| Crystal | Space group | Case | Functional | Remark | Result |
|---|---|---|---|---|---|
| gallium zinc oxide (amorphous, 2 Ga per 1 Zn) | - | Zn atom (bonded to 5 O; 3.20 Å from the defect) at interstitial H (charge -1; as H on metal; nearest metals Ga at 1.6 Å, Ga at 2.1 Å, Ga at 2.9 Å, Zn at 3.1 Å and Zn at 3.2 Å) | HSE06 on r2SCAN geometries | such values missed their lab check; a learned potential made the glass; usually not the lowest form at this charge; includes a lasting rearrangement of the glass | C_Q (e²qQ/h) of ⁶⁷Zn -13.2 MHz |
| amorphous In-Ga-Zn-O (In:Ga:Zn = 1:1:2) | - | O atom (neighbours Ga at 1.92 Å (which has 4 O), Zn at 1.99 Å (4 O), Zn at 2.06 Å (4 O), In at 2.28 Å (6 O); 2.36 Å from the defect) at an O vacancy holding one H (charge +1; as H on metal; the missing O was bonded to 2 Ga and 1 Zn; nearest metals Ga at 1.7 Å, Ga at 1.9 Å, Zn at 2.0 Å, In at 3.2 Å and Zn at 3.4 Å) | r2SCAN | such values missed their lab check; a learned potential made the glass | ¹⁷O quadrupole coupling constant (C_Q) 2.32 MHz; quadrupolar asymmetry parameter ηQ 0.25 |
| the reaction (CH3)3CNH2* → CH3C(CH2)(CH3)NH2* + H* on Mo(110) | - | - | harmonic transition-state theory on r2SCAN+rVV10//rev-vdW-DF2 | the same calculation in rev-vdW-DF2 missed its lab check on barriers | log10(k1/s⁻¹), forward step, T = 200 °C 6.7; log10(k1/s⁻¹), forward step, T = 300 °C 7.7; log10(k1/s⁻¹), forward step, T = 400 °C 8.3; 300 °C reverse rate constant per site at unit coverages, log10(k/s⁻¹) 1.8; log10 of the reactive sticking probability at 300 °C 0.0 |
| c-indium oxide | - | cobalt incorporated on the indium sublattice, most favourable atomic arrangement for each defect charge | DD-r2SCAN | the supercell may bias an open shell's anisotropy; not checked against measurements | sensitivity of the defect formation energy to biaxial tensile strain in the (001) plane, charge state +1, electron chemical potential at the VBM 133 meV/%; strain derivative of the defect formation energy for uniaxial stress along [110] (tensile strain positive), charge state +1, EF at the VBM, minimum over defect orientations 31 meV/%; upper limit over orientations of the formation energy vs. tensile strain slope, uniaxial stress along [110], charge +1, Fermi energy at the valence band edge 61 meV/% |
| third transition state in the aqueous cleavage of the Si-H bond of SiH(SiH3)2-H (a cluster model of silicon) by OH⁻ | - | 2 further explicit waters, etchant at 1 mol/L, associative path; at this point: H transfer | ωB97M-V/SMD//B3LYP-D4 | - | intrinsic atomic orbital partial charge on the central silicon atom 0.72 e; IAO-derived partial atomic charge on the H being displaced -0.42 e |
| Ag5Pb2O6 | P-31m | geometry optimized at the r²SCAN level | LAK | - | vF (Fermi-surface average) 6.14 ×10⁵ m/s |
| CaTiO3 (perovskite, 8 f.u.) with 1 Sc-for-Ti and 1 Ta-for-Ti substitutions | - | most favorable arrangement found, cell and ions relaxed, space group P1, referred to pseudo-cubic axes a ≤ b ≤ c | PBEsol on r2SCAN+rVV10 geometries | not checked against measurements | mean Born dynamical charge of tantalum in the a direction 7.67 e; average Born effective charge of Ta along the b axis 7.69 e; mean tantalum Born dynamical charge along c 6.73 e; mean Born dynamical charge of scandium in the a direction 4.99 e; average Born effective charge of Sc along the b axis 5.04 e; mean scandium Born dynamical charge along c 4.60 e |
| reaction star-C4* → CCC* + C* on Si-terminated IrSi(011) (axes b < a < c) | - | star-C4: three bare carbon atoms around a fourth | rev-vdW-DF2 | - | transition-state C–C bond length for the bond being broken 2.21 Å; magnitude of the TS imaginary frequency with the slab atoms held fixed 425 cm⁻¹; Bader charge on the adsorbate in the transition state (net) -2.00 e; zero-point energy correction to the forward activation energy -0.08 eV |
| Mg/Ta co-substituted wurtzite AlN with cation-site fractions of 25% Mg and 12.5% Ta | - | (0001)-oriented film at -1% epitaxial strain, biaxial, one Al30Mg12Ta6N48 special quasirandom structure, uniform switching through the hexagonal layered (h-BN-type) phase | HSE06 on r2SCAN+rVV10 geometries | not checked against measurements | barrier height for polarization switching 298.3 meV per formula unit |
| gaseous Mo(NtBu)H2 | - | name: (tert-butylimido)dihydridomolybdenum | ωB97X-D3(BJ) | - | energy of zero-point vibrations 3.752 eV |
| gaseous bis(tert-butylimido)bis(dimethylamido)molybdenum (Mo(NtBu)2(NMe2)2) | - | N atom (bonded to 2 C and Mo; one of 2 alike), in the isolated-molecule limit | r2SCAN ΔSCF on r2SCAN+rVV10 geometries | its lab check passed, but lacked some of these elements | binding energy Eb of the nitrogen 1s level with respect to the vacuum level on a scale anchored to one measured peak 403.06 eV; N 1s binding energy shift relative to N bonded to 3 H in gas-phase NH3 -2.46 eV; N 1s CLS in the initial-state approximation, relative to N bonded to 3 H in an isolated NH3 molecule 0.16 eV; N 1s final-state shift (screening part only) vs. N bonded to 3 H in NH3(g) -2.62 eV |
| a-Al2O3 between two W(110) contacts (6.2 extra O/nm²) | - | W atom (bonded to 1 O at 2.06 Å and 10 W at 2.69 to 3.25 Å; bonded to the added O; 4.4 Å into the electrode from the electrode's outer plane) at interstitial O (3.3 Å into the electrode from the electrode's outer plane) in a stack | r2SCAN | one small model of the interface; the stack has a lower, rebuilt form | W Bader charge (ground state) 0.26 e |
| low-density a-InGaZnO4 model with ρ = 5.24 g·cm⁻³ | - | O atom (bonded to 2 In and 1 Ga; 2.74 Å from the defect) at an O vacancy (charge +2; the missing O was bonded to 2 In and 1 Ga; nearest metals In at 2.4 Å, Ga at 2.5 Å, In at 2.6 Å, Ga at 3.2 Å and In at 3.4 Å) | r2SCAN | not checked against measurements; a learned potential made the glass; without the cell's charged background, about 0.2 eV higher per unit of positive charge; with the core hole its sign may differ | initial-state O 1s binding energy relative to the average for oxygen in the defect-free film 0.29 eV; change in the atom's initial-state O 1s binding energy on introducing the defect 0.51 eV |
| isolated neutral C–Nb atom pair | - | lowest state found, referenced to the free atoms | scalar-relativistic ωB97M-V | not checked against measurements | E_int at R = 0.9 Å 59.53 eV; E_int at R = 1 Å 32.21 eV; E_int at R = 1.1 Å 15.78 eV; E_int at R = 1.2 Å 6.115 eV; E_int at R = 1.3 Å 0.457 eV; E_int at R = 1.4 Å -2.764 eV |
| gas-phase dissociative electron attachment e⁻ + InMe2(Me-amd) → InMe2⁻ + Me-amd | - | Me-amd: N,N'-dimethylacetamidinato | B2GP-PLYP-D3(BJ)//ωB97X-D3(BJ) | not checked against measurements | Eth (thermochemical, 0 K) 2.55 eV |
| vacuum-separated HfO2 (112) slab containing 8 cation planes and constructed from the tetragonal structure (space group P42/nmc) | - | 3 adsorbed NH3 per face per 36 Å² surface unit cell, indices based on a 3.6 × 3.6 × 5.2 Å unit cell | r2SCAN+rVV10 | not checked against measurements; the film left that phase as it relaxed, and what it became depends on the search | slab energy in excess of the bulk crystal and free NH3 at 0 K, divided by the total area of both surfaces 0.066 J/m2; energy with respect to the bulk monoclinic (P21/c) phase and isolated NH3 at 0 K 146.4 meV per cation; binding energy per adsorbed NH3 relative to the pristine film (negative for favorable binding) -1.530 eV |